Computed values

Calculations on Sn3Ge2SiN8 (space group No. 160) with DFT-HSE06 yield a volume of 11 Å³ per atom.